Computed values

When the recoil ejection of Mo from the surface of initially bare Mo(100), then modified (added N: 1.3 per nm²) (kick along the outward normal to the Mo atom, which has 9 Mo-Mo and 1 Mo-N bonds to the surface and lies 0.60 Å below the highest atom, 0.79 nm² cell at 0 K, one trajectory after a recoil of 6.792 eV) is calculated with r2SCAN molecular dynamics, the Mo restoring force (t = 15.27 fs) is 2.44 eV/Å, the Mo restoring force (t = 31.71 fs) is 2.42 eV/Å, the Mo restoring force (t = 48.55 fs) is 2.39 eV/Å, the Mo restoring force (t = 68.2 fs) is 2.06 eV/Å, the Mo restoring force (t = 93.46 fs) is 1.49 eV/Å and the Mo restoring force (t = 127.15 fs) is 0.89 eV/Å.